DFT results

B3LYP-D4/C-PCM with no outer waters predicts that [TiO(C2H5NO2)2(H2O)3]²⁺(aq) (distorted octahedral, singlet, ligand bound by 2 carboxyl O, protonated at amine N ×2; ligand, in any protonation state: glycinate) has a shortest Ti–O(carboxyl) bond length of 2.002 Å, a maximum bond length d(Ti–O) to the ligand's carboxyl oxygen of 2.239 Å, a d(Ti–O_oxo) of 1.634 Å, a distance from Ti to the nearest coordinated water oxygen of 2.057 Å and a maximum Ti–O(water) bond length of 2.125 Å.